[ωB97X-D3(BJ)] gaseous SrI2⁻, doublet, anion of: strontium diiodide: Sr Hirshfeld charge = 0.03 e, Hirshfeld atomic charge of each I = -0.52 e, Sr Hirshfeld spin population = 0.94, unpaired spin population on each iodine from Hirshfeld analysis = 0.03
[ωB97X-D3(BJ)] gaseous SrBr, name: strontium monobromide: Sr Hirshfeld charge = 0.45 e, Br Hirshfeld charge = -0.45 e, Sr Hirshfeld spin population = 0.97, Br Hirshfeld spin population = 0.03
[ωB97X-D3(BJ)] gaseous Sr(O2CH)⁺, singlet, cation of: (formato)strontium: Sr Hirshfeld charge = 1.36 e, Hirshfeld charge on the formato ligand = -0.36 e
[ωB97X-D3(BJ)] gaseous Sr(OH)2⁻, doublet, anion of: dihydroxostrontium: Sr Hirshfeld charge = 0.03 e, net charge of each hydroxo group from Hirshfeld population analysis = -0.51 e, Sr Hirshfeld spin population = 0.98, Hirshfeld spin population on each OH ligand = 0.01